First-principles data

Q: What does ωB97X-D3(BJ) give for the gas-phase reaction MoO2(acac)2 + C6H5OH → MoO2(OC6H5)(acac) + Hacac (second reactant: a molecular model of a phenolic hydroxyl; surface modeled: an oxidised carbon mask, or a resist; Hacac: acetylacetone (enol), acac: acetylacetonate)?
A: The new Mo–O bond length in the first product is 1.90 Å, the first-product Mayer bond order for the newly created Mo–O bond is 0.86, the Hirshfeld charge of Mo in the first product is 0.96 e, the r(H–O) for the bond formed in the second product is 1.01 Å and the Mayer bond order between the newly bonded H and O atoms in the second product is 0.86.